Calculated properties

DFT-r2SCAN predicts that Mo incorporated on an interfacial Ni lattice site in a commensurate NiAl(110)/Ru(0001) heterostructure (1 solute per 0.93 nm², 8:15 surface unit cell match, twist angle 30°, Ru strain -0.2% and -2.2%) (remark: not checked against measurements; an idealized interface, with no sites tried inside the Ru; the conductor would break within itself first) has a ΔE_seg^FS from substitutional bulk NiAl sites, solute on the Ru fracture surface (negative = bound) of 0.36 eV.